Calculated properties

r²SCAN with half a core hole run on amorphous ternary oxide containing gallium and zinc in a mole ratio of 2 to 1, O atom (neighbours Ga at 1.86 Å (which has 4 O), Ga at 1.89 Å (4 O), Ga at 1.95 Å (3 O); 3.18 Å from the defect) at an O vacancy (charge 0; the missing O was bonded to 2 Ga and 1 Zn; nearest metals Zn at 1.6 Å, Ga at 1.7 Å, Ga at 2.4 Å, Ga at 3.1 Å and Ga at 3.2 Å) (remark: such values missed their lab check; a learned potential made the glass) finished: shift of the onset of the O K-edge absorption (relative to the same atom without the defect) = -0.60 eV, shift of the centroid of the O K-edge absorption (relative to the same atom without the defect) = 0.05 eV
r²SCAN with a full core hole run on In-Ga-Zn oxide (amorphous, 4:1:1 metal atomic ratio), O atom (neighbours Ga at 1.85 Å (which has 4 O), In at 2.06 Å (5 O), In at 2.14 Å (5 O); 2.33 Å from the defect) at an O vacancy (charge +2; the missing O was bonded to 2 In and 1 Ga; nearest metals In at 2.5 Å, Ga at 2.6 Å, In at 2.6 Å, In at 3.2 Å and In at 3.5 Å) (remark: such values missed their lab check; a learned potential made the glass) finished: shift of the onset of the O K-edge absorption (relative to the same atom without the defect) = 0.11 eV, shift of the centroid of the O K-edge absorption (relative to the same atom without the defect) = -0.31 eV
LAK with a full core hole on r²SCAN geometries run on amorphous In-Ga-Zn oxide (In:Ga:Zn = 2:1:3), O atom (neighbours Zn at 1.93 Å (which has 4 O), Zn at 2.01 Å (3 O), Ga at 2.02 Å (4 O), Zn at 2.02 Å (4 O); 2.64 Å from the defect) at an O vacancy (charge 0; the missing O was bonded to 2 In, 1 Ga and 1 Zn; nearest metals In at 1.7 Å, Zn at 1.9 Å, Ga at 2.1 Å, In at 2.7 Å and Zn at 3.7 Å) (remark: such values missed their lab check; a learned potential made the glass) finished: shift of the onset of the O K-edge absorption (relative to the same atom without the defect) = -0.52 eV, shift of the centroid of the O K-edge absorption (relative to the same atom without the defect) = 0.02 eV
r²SCAN with a full core hole run on In-Ga-Zn oxide (amorphous, 3:2:1 metal atomic ratio), O atom (neighbours In at 2.06 Å (which has 4 O), In at 2.21 Å (5 O), In at 2.21 Å (6 O), In at 2.37 Å (6 O); 2.76 Å from the defect) at an O vacancy (charge +2; the missing O was bonded to 4 In; nearest metals In at 2.2 Å, In at 2.4 Å, In at 2.5 Å, In at 2.5 Å and In at 3.0 Å) (remark: such values missed their lab check; a learned potential made the glass) finished: shift of the onset of the O K-edge absorption (relative to the same atom without the defect) = -1.24 eV, shift of the centroid of the O K-edge absorption (relative to the same atom without the defect) = 0.21 eV
LAK with a full core hole on r²SCAN geometries run on amorphous Ga-Zn oxide (Ga:Zn = 1:2), O atom (neighbours Ga at 1.87 Å (which has 4 O), Zn at 1.96 Å (4 O), Zn at 2.03 Å (4 O), Zn at 2.12 Å (4 O); 2.69 Å from the defect) at an O vacancy (charge +2; the missing O was bonded to 1 Ga and 2 Zn; nearest metals Zn at 2.3 Å, Zn at 2.6 Å, Ga at 2.9 Å, Zn at 3.1 Å and Zn at 3.1 Å) (remark: such values missed their lab check; a learned potential made the glass) finished: shift of the onset of the O K-edge absorption (relative to the same atom without the defect) = 0.12 eV, shift of the centroid of the O K-edge absorption (relative to the same atom without the defect) = -0.03 eV
r²SCAN with half a core hole run on amorphous ternary oxide containing gallium and zinc in a mole ratio of 5 to 1, O atom (of a hydroxyl; neighbours Ga at 1.89 Å (which has 4 O), Ga at 1.94 Å (4 O); H at 0.968 Å; 0.97 Å from the defect) at interstitial H (charge +1; as a hydroxyl; nearest metals Ga at 2.5 Å, Ga at 2.6 Å, Ga at 3.1 Å, Ga at 3.4 Å and Ga at 3.5 Å) (remark: such values missed their lab check; a learned potential made the glass) finished: shift of the onset of the O K-edge absorption (relative to the same atom without the defect) = 3.08 eV, shift of the centroid of the O K-edge absorption (relative to the same atom without the defect) = 1.67 eV
r²SCAN with half a core hole run on amorphous ternary oxide containing indium and gallium in a mole ratio of 1 to 2, O atom (neighbours Ga at 1.91 Å (which has 4 O), Ga at 1.95 Å (4 O), In at 2.15 Å (5 O); 1.7 Å from the defect) at an O vacancy (charge +2; the missing O was bonded to 1 In and 2 Ga; nearest metals Ga at 1.8 Å, In at 2.1 Å, Ga at 2.6 Å, Ga at 3.2 Å and In at 3.3 Å) (remark: such values missed their lab check; a learned potential made the glass; includes a lasting rearrangement of the glass) finished: shift of the onset of the O K-edge absorption (relative to the same atom without the defect) = 0.00 eV, shift of the centroid of the O K-edge absorption (relative to the same atom without the defect) = 0.18 eV
r²SCAN with half a core hole run on amorphous Ga2O3, O atom (neighbours Ga at 1.80 Å (which has 4 O), Ga at 1.84 Å (4 O), Ga at 2.10 Å (5 O); 2.5 Å from the defect) at an O vacancy (charge 0; the missing O was bonded to 4 Ga; nearest metals Ga at 1.2 Å, Ga at 1.7 Å, Ga at 2.2 Å, Ga at 2.5 Å and Ga at 3.5 Å) (remark: such values missed their lab check; a learned potential made the glass) finished: shift of the onset of the O K-edge absorption (relative to the same atom without the defect) = 0.03 eV, shift of the centroid of the O K-edge absorption (relative to the same atom without the defect) = -0.30 eV
r²SCAN with half a core hole run on amorphous ternary oxide containing indium and gallium in a mole ratio of 2 to 1, O atom (of a hydroxyl; neighbours Ga at 2.04 Å (which has 6 O), In at 2.32 Å (5 O), In at 2.39 Å (6 O); H at 0.971 Å; 0.97 Å from the defect) at interstitial H (charge +1; as a hydroxyl; nearest metals Ga at 2.4 Å, In at 2.6 Å, Ga at 2.9 Å, In at 2.9 Å and In at 3.1 Å) (remark: such values missed their lab check; a learned potential made the glass) finished: shift of the onset of the O K-edge absorption (relative to the same atom without the defect) = 2.36 eV, shift of the centroid of the O K-edge absorption (relative to the same atom without the defect) = 1.21 eV
LAK with a full core hole on r²SCAN geometries run on amorphous Ga-Zn oxide (Ga:Zn = 1:5), O atom (neighbours Ga at 1.85 Å (which has 4 O), Zn at 1.91 Å (4 O), Zn at 1.98 Å (3 O); 2.44 Å from the defect) at an O vacancy (charge 0; the missing O was bonded to 1 Ga and 3 Zn; nearest metals Zn at 1.3 Å, Zn at 1.6 Å, Zn at 1.8 Å, Ga at 2.3 Å and Zn at 3.3 Å) (remark: such values missed their lab check; a learned potential made the glass) finished: shift of the onset of the O K-edge absorption (relative to the same atom without the defect) = -0.32 eV, shift of the centroid of the O K-edge absorption (relative to the same atom without the defect) = 0.06 eV
r²SCAN with half a core hole run on low-density non-crystalline InGaZnO4 (mass density 5.24 g/cm³), O atom (neighbours Ga at 1.86 Å (which has 4 O), Ga at 2.02 Å (5 O), In at 2.24 Å (6 O), In at 2.37 Å (5 O); 3.37 Å from the defect) at an O vacancy (charge 0; the missing O was bonded to 2 Ga and 1 Zn; nearest metals Zn at 1.5 Å, Ga at 1.5 Å, Ga at 2.6 Å, In at 3.3 Å and In at 3.8 Å) (remark: such values missed their lab check; a learned potential made the glass; includes a lasting rearrangement of the glass) finished: shift of the onset of the O K-edge absorption (relative to the same atom without the defect) = -0.37 eV, shift of the centroid of the O K-edge absorption (relative to the same atom without the defect) = 0.32 eV
LAK with a full core hole on r²SCAN geometries run on In-Ga-Zn oxide (amorphous, 2:3:1 metal atomic ratio), O atom (neighbours Ga at 1.81 Å (which has 4 O), Ga at 1.86 Å (4 O), In at 2.12 Å (6 O); 2.06 Å from the defect) at an O vacancy (charge +2; the missing O was bonded to 1 In and 2 Ga; nearest metals Ga at 2.3 Å, Ga at 2.4 Å, In at 2.6 Å, Zn at 2.8 Å and Ga at 3.1 Å) (remark: such values missed their lab check; a learned potential made the glass; includes a lasting rearrangement of the glass) finished: shift of the onset of the O K-edge absorption (relative to the same atom without the defect) = 0.31 eV, shift of the centroid of the O K-edge absorption (relative to the same atom without the defect) = -0.20 eV
r²SCAN with a full core hole run on In-Ga-Zn oxide (amorphous, 1:1:2 metal atomic ratio), O atom (neighbours Zn at 1.87 Å (which has 3 O), Zn at 1.96 Å (4 O), Zn at 1.97 Å (5 O), In at 2.26 Å (5 O); 2.96 Å from the defect) at an O vacancy (charge +2; the missing O was bonded to 1 Ga and 2 Zn; nearest metals Zn at 2.4 Å, Zn at 2.5 Å, Ga at 3.0 Å, Zn at 3.1 Å and Ga at 3.3 Å) (remark: such values missed their lab check; a learned potential made the glass) finished: shift of the onset of the O K-edge absorption (relative to the same atom without the defect) = -0.51 eV, shift of the centroid of the O K-edge absorption (relative to the same atom without the defect) = 0.13 eV
LAK with a full core hole on r²SCAN geometries run on amorphous ternary oxide containing indium and zinc in a mole ratio of 1 to 3, O atom (of a hydroxyl; neighbours Zn at 2.02 Å (which has 4 O), Zn at 2.06 Å (4 O), In at 2.20 Å (5 O); H at 0.990 Å; 0.99 Å from the defect) at interstitial H (charge +1; as a hydroxyl; nearest metals Zn at 2.4 Å, Zn at 2.4 Å, Zn at 2.6 Å, Zn at 2.6 Å and In at 2.6 Å) (remark: such values missed their lab check; a learned potential made the glass) finished: shift of the onset of the O K-edge absorption (relative to the same atom without the defect) = 1.96 eV, shift of the centroid of the O K-edge absorption (relative to the same atom without the defect) = 1.06 eV
r²SCAN with a full core hole run on amorphous In-Zn oxide (In:Zn = 1:1), O atom (of a hydroxyl; neighbours Zn at 2.06 Å (which has 5 O), Zn at 2.14 Å (6 O), In at 2.18 Å (6 O); H at 0.972 Å; 0.97 Å from the defect) at interstitial H (charge +1; as a hydroxyl; nearest metals Zn at 2.5 Å, Zn at 2.5 Å, Zn at 2.5 Å, In at 2.7 Å and In at 2.8 Å) (remark: such values missed their lab check; a learned potential made the glass; includes a lasting rearrangement of the glass) finished: shift of the onset of the O K-edge absorption (relative to the same atom without the defect) = 1.53 eV, shift of the centroid of the O K-edge absorption (relative to the same atom without the defect) = 0.86 eV
r²SCAN with half a core hole run on In-Ga-Zn oxide (amorphous, 1:4:1 metal atomic ratio), O atom (neighbours Ga at 1.90 Å (which has 4 O), Ga at 1.92 Å (4 O), In at 2.08 Å (4 O); 2.44 Å from the defect) at an O vacancy (charge 0; the missing O was bonded to 3 Ga; nearest metals Ga at 1.4 Å, Ga at 1.7 Å, Ga at 2.0 Å, Ga at 3.3 Å and Ga at 3.7 Å) (remark: such values missed their lab check; a learned potential made the glass; includes a lasting rearrangement of the glass) finished: shift of the onset of the O K-edge absorption (relative to the same atom without the defect) = 0.64 eV, shift of the centroid of the O K-edge absorption (relative to the same atom without the defect) = -0.69 eV